## W (Im-3m), substrate-free layer, 0.67 nm thick, parallel to the (110) plane, 3 atomic planes, ordered array of 7 O adatoms per nm² on the upper surface
PBEsol on rescaled r2SCAN geometries results
remark: not checked against measurements
surface binding energy per adsorbed O atom with respect to ½ O2 (negative if favourable, not ZPE-corrected): -4.32 eV

## AlNi (Pm-3m), substrate-free layer, 3.04 nm thick, parallel to the (110) plane, 15 atomic planes, ordered array of 8.6 O adatoms per nm² on the upper surface
RPBE on rescaled r2SCAN geometries results
remark: not checked against measurements
surface binding energy per adsorbed O atom with respect to ½ O2 (negative if favourable, not ZPE-corrected): -3.14 eV

## CoSi2 (Fm-3m), substrate-free layer, 1.13 nm thick, parallel to the (110) plane, 6 atomic planes, ordered array of 5 O adatoms per nm² on the upper surface
RPBE on rescaled r2SCAN geometries results
remark: not checked against measurements
surface binding energy per adsorbed O atom with respect to ½ O2 (negative if favourable, not ZPE-corrected): -3.28 eV

## Al3Sc (Pm-3m), free-standing 1.18 nm thick (111) film, 5 atomic layers, with 3.5 O atoms/nm² adsorbed in an ordered layer on the top face
r2SCAN results
remark: not checked against measurements
surface binding energy per adsorbed O atom with respect to ½ O2 (negative if favourable, not ZPE-corrected): -4.84 eV

## Ru (P63/mmc), free-standing 1.17 nm thick (10-10) film, 10 atomic layers, both faces Ru-terminated and cut 0.78 Å above the next layer, with 8.7 O atoms/nm² adsorbed in an ordered layer on the top face
PBEsol on rescaled r2SCAN geometries results
remark: not checked against measurements
surface binding energy per adsorbed O atom with respect to ½ O2 (negative if favourable, not ZPE-corrected): -2.76 eV

## AlIr (Pm-3m), substrate-free layer, 0.64 nm thick, parallel to the (110) plane, 3 atomic planes, ordered array of 7.9 O adatoms per nm² on the upper surface
RPBE on rescaled r2SCAN geometries results
remark: not checked against measurements
surface binding energy per adsorbed O atom with respect to ½ O2 (negative if favourable, not ZPE-corrected): -2.59 eV

## Ir (Fm-3m), substrate-free layer, 0.77 nm thick, parallel to the (100) plane, 4 atomic planes, ordered array of 6.7 O adatoms per nm² on the upper surface
r2SCAN results
remark: not checked against measurements
surface binding energy per adsorbed O atom with respect to ½ O2 (negative if favourable, not ZPE-corrected): -2.08 eV

## TiN (Fm-3m), free-standing 0.64 nm thick (100) film, 3 atomic layers, with 5.6 O atoms/nm² adsorbed in an ordered layer on the top face
RPBE on rescaled r2SCAN geometries results
remark: not checked against measurements; partly reconstructed from the ideal cut
surface binding energy per adsorbed O atom with respect to ½ O2 (negative if favourable, not ZPE-corrected): -2.44 eV

## CoSi (P2_13), substrate-free layer, 0.66 nm thick, parallel to the (100) plane, 12-atomic-layer slab, both surfaces Co/Si-terminated and cut 0.87 Å above the next Co/Si layer, ordered O adlayer on the top surface at 5.2 atoms/nm²
r2SCAN results
remark: not checked against measurements; magnetic here, unlike the bulk, perhaps spuriously
surface binding energy per adsorbed O atom with respect to ½ O2 (negative if favourable, not ZPE-corrected): -2.82 eV